Computed values

Compound & Space group & Method & Remark & net magnetization [Bohr magnetons per atom] \\
\hline
radium cerium osmium oxide Ra$_{2}$CeOsO$_{6}$ & #166 & r²SCAN & the magnetic order is undecided & 0.00 \\
VCrCo$_{2}$ intermetallic & #225 & r²SCAN & - & 1.24 \\
Ni$_{15}$Y$_{15}$PbTlO$_{56}$ & #12 & r2SCAN+U & - & 0.00 \\
yttrium aluminum carbide YAl$_{3}$C$_{3}$ & #61 & r²SCAN & - & 0.00 \\
bismuth cadmium sulfide Bi$_{2}$CdS$_{4}$ & #12 & r2SCAN+rVV10 & - & 0.00 \\
GaAl4N5 & R3m & r2SCAN+rVV10 & - & 0.00 \\
Nb$_{8}$Ba$_{5}$TlKO$_{26}$ & #123 & r²SCAN & - & 0.00 \\
cobalt copper gallium germanide Co$_{4}$CuGa$_{9}$Ge$_{2}$ & #3 & rev-vdW-DF2 & - & 0.00 \\
NaNO3 & P4332 & r2SCAN+rVV10 & - & 0.00 \\
PdIr$_{5}$RhMn$_{5}$V & #107 & r²SCAN & - & 0.00 \\
RhLu$_{7}$Ge$_{4}$O$_{20}$ & #1 & r²SCAN & - & 0.00 \\
W$_{2}$OsRh$_{3}$ intermetallic & #13 & r²SCAN & - & 0.00 \\